When NaSrHg (Pnma) is calculated with Meep, on r2SCAN+rVV10, the ER of the wire-grid polarizer (WGP) at 365 nm is 6.1 dB and the wire grid polarizer transmission (365 nm) is 49 %.
We ran DFT-HSE06 on BaHfB2O6 (R-3c) and found that its HSE06 BTE mean free path Λ50 at 50% thermal conductivity accumulation at room temperature is 11.8 nm and its relative weight of the four-phonon channel in the scattering of phonons that carry heat, from HSE06-based Boltzmann transport at room temperature is 22.3 %.
We ran DFT-r2SCAN on a (110) slab of AuRh3La4 (Pmm2) and found that its surface energy γ is 0.85 J m-2.
We ran r2SCAN+rVV10 on BiCdPt (F-43m) and found that its modulus of rigidity is 28 GPa and its Young's modulus of elasticity is 76 GPa.
When NiAs2O4 (P4_2/mbc) is calculated with Boltzmann equation in r2SCAN+U, the relative contribution of phonon coherences to the lattice thermal conductivity at room temperature (BTE, r2SCAN+U) is 6.00 % and the average frequency-normalised phonon broadening at room temperature from r2SCAN+U Boltzmann transport calculations is 1.50 %.
When the (100) surface of K2MgGeTe4 (I-42m) is calculated with r2SCAN+rVV10, the surface energy γ is 0.32 J m-2.
When AlSiCN (Pca2_1) is calculated with DFT-r2SCAN, the calculated density is 3.24 g/cc, the decomposition energy (negative if stable) is 59 meV atom⁻¹ and the cohesive energy (E_coh) is 6.07 eV atom⁻¹.
We ran DFT-r2SCAN on Ni3Sn-type LaAl3 (P63/mmc) and found that its modulus of rigidity is 43 GPa and its Young's modulus of elasticity is 105 GPa.